First-principles data

With r²SCAN, we obtain for NaO5PTi (No. 14) an atomic volume of 11.3 Å3/atom.